| compound | space group | case | method | remark | result |
|---|---|---|---|---|---|
| ordered Hf<sub>0.5</sub>Zr<sub>0.5</sub>SiO<sub>4</sub> | I-4m2, no. 119 | - | PBE0@PBE | - | computed E<sub>g</sub> 7.71 eV |
| GaInBN3 | Cmcm | - | rev-vdW-DF2 | - | electron effective mass m* 0.23 m₀ |
| GeSi7 | P-43m | +2% uniaxial strain along [111], other dimensions held | GFN1-xTB (tight binding) | - | total energy per atom referenced to zero strain 4.198 meV/atom; σ<sub>uniaxial</sub> (tensile > 0) 2.937 GPa |
| TbNi₄Ga | P6/mmm | - | DFT-PBE | - | formation energy -0.45 eV/atom |
| ordered Hf<sub>0.25</sub>Ti<sub>0.75</sub>O<sub>2</sub> | C2/m, no. 12 | uniaxial strain ∥ [010]: -3% | DFT-PBE | - | computed direct gap E<sub>g</sub>,dir 2.041 eV |
| B2 ZnLa | - | - | DFT-r2SCAN | without LO-TO splitting | ω<sub>max</sub>(Γ) 116 cm-1 |
| monoclinic hafnium oxide | P2<sub>1</sub>/c, no. 14 | +4.5% (001) biaxial strain | vdW-DF-cx | - | electron effective mass m* 1.39 m₀ |
| TiPdAgAl | F-43m | - | DFT-PBEsol | - | N(E) within ~0.2 eV of E<sub>F</sub> 0.539 states/eV per atom; average electron speed at the Fermi level 2.411 10⁵ m/s |